DFT results

AgCd2AlTe4 in I-42m (at 6 GPa) was studied in Hartree-Fock, where its theoretical E$_{g}$ (direct) equals 7.912 eV.
MgP$_{2}$ in Pna2$_{1}$ was studied in HLE17, where its orientationally averaged effective hole mass (harmonic average) equals 1.066 m0.